In6AlP6Sb [R3m, No. 160], neutral Al-on-P antisite (site 5 of 6), 42-site supercell, all Δμ = 0 relative to the elemental phases / MS-PBEl (remark: doubtful: it includes the strain energy of another functional's geometry) / formation energy 2.56 eV
OsCd2C6N6 [P-31m], neutral N vacancy, 30-atom cell, from the pure elements / DFT (PBEsol) / formation energy 4.52 eV
Mn4FeGe3 [P-31m, No. 162], neutral missing Fe atom, 32-site supercell, all Δμ = 0 relative to the elemental phases / DFT (PBEsol) / formation energy 0.86 eV
Bi3SbSTe5 [Cm, No. 8], neutral missing Bi atom (site 2 of 3), 30-site supercell, all Δμ = 0 relative to the elemental phases / PBEsol+D3(BJ) (remark: doubtful: it includes the strain energy of another functional's geometry) / formation energy 3.31 eV
In2Ga4P3Sb3 [P3m1], neutral P vacancy (next to 1 Ga and 3 In), 48-atom cell, from the pure elements / DFT (PBEsol) / formation energy 2.15 eV
Ca4RhAg3 [R-3m, No. 166], neutral native Ca interstitial, 32-site supercell, all Δμ = 0 relative to the elemental phases / r2SCAN meta-GGA (remark: doubtful) / formation energy 2.38 eV
Ba2S [P4/nmm, No. 129], neutral native S interstitial, supercell size: 24 atoms, chemical potential limit: Ba-rich / HSE06 hybrid DFT (remark: doubtful: it includes the strain energy of another functional's geometry) / formation energy 0.05 eV
Al6N3P2As [Pm, No. 6], neutral missing Al atom (site 6 of 6), 24-site supercell, all Δμ = 0 relative to the elemental phases / r2SCAN+rVV10 / formation energy 3.11 eV
ScPdAuAg [I-4m2, No. 119], neutral Ag-on-Sc antisite, 32-site supercell, all Δμ = 0 relative to the elemental phases / GAM (remark: doubtful: it includes the strain energy of another functional's geometry) / formation energy 1.25 eV
CuPbAsS3 [Pmn2_1, No. 31], neutral missing As atom (site 2 of 2), 24-site supercell, all Δμ = 0 relative to the elemental phases / SCAN+rVV10 (remark: doubtful: it includes the strain energy of another functional's geometry) / formation energy 2.72 eV
FePd7 [Fm-3m, No. 225], neutral missing Pd atom (next to 2 Fe and 10 Pd), supercell size: 32 atoms, chemical potential limit: Fe-rich / HSE06 hybrid DFT (remark: doubtful: it includes the strain energy of another functional's geometry) / formation energy 1.18 eV
TiRuRhIn [F-43m, No. 216], neutral In-on-Ti antisite, 32-site supercell, all Δμ = 0 relative to the elemental phases / DFT (PBEsol) / formation energy 1.63 eV
NbW5Mo2 [C2/m], neutral W vacancy (next to 2 Nb and 6 W), 24-atom cell, from the pure elements / PET-OMat-S (machine-learned potential) / formation energy 3.75 eV
TiAl3 [P63/mmc], neutral He interstitial, 48-atom cell, Al-rich / HSE06 hybrid DFT (remark: doubtful: it includes the strain energy of another functional's geometry) / formation energy 3.43 eV
Ba2Mg4GaSn3 [P-4m2, No. 115], neutral native Ba interstitial, 30-site supercell, all Δμ = 0 relative to the elemental phases / r2SCAN+SOC (remark: doubtful: it includes the strain energy of another functional's geometry) / formation energy 1.73 eV
NbMoNi2Al4 [P-4m2, No. 115], neutral missing Al atom (next to 4 Al, 4 Nb and 4 Ni), 32-site supercell, all Δμ = 0 relative to the elemental phases / r2SCAN+SOC / formation energy 2.12 eV
In3Ga3P4As2 [Pmm2], neutral O interstitial, 24-atom cell, from the pure elements / DFT-LDA (remark: doubtful: it includes the strain energy of another functional's geometry) / formation energy -2.18 eV
LaPt6Ge3Si [P-6m2, No. 187], neutral missing Pt atom (4-fold site), 33-site supercell, all Δμ = 0 relative to the elemental phases / DFT (PBEsol) / formation energy 1.02 eV
PtZn2Al [P6_3/mmc, No. 194], neutral Pt-on-Zn antisite, 32-site supercell, all Δμ = 0 relative to the elemental phases / r2SCAN meta-GGA (remark: doubtful) / formation energy -0.50 eV
Ti4AlSnC2 [P-6m2, No. 187], neutral Ti-on-Sn antisite, 32-site supercell, all Δμ = 0 relative to the elemental phases / AM05 (remark: doubtful: it includes the strain energy of another functional's geometry) / formation energy 1.45 eV
Sc2Zn2Sn [P4/mbm, No. 127], neutral missing Sc atom, 30-site supercell, all Δμ = 0 relative to the elemental phases / HSE06 hybrid DFT (remark: doubtful: it includes the strain energy of another functional's geometry) / formation energy 3.12 eV
AgAl2Te4 [P-42m, No. 111], neutral native Te interstitial, 28-site supercell, all Δμ = 0 relative to the elemental phases / DFT (PBEsol) / formation energy 0.71 eV
Cu9ZnGa2 [P4/mmm], neutral Zn vacancy, 48-atom cell, from the pure elements / DFT (PBEsol) / formation energy 1.51 eV
NaInGe2O6 pyroxene, neutral Na-on-In antisite, 40-site supercell, all Δμ = 0 relative to the elemental phases / DFT (PBEsol) / formation energy 4.58 eV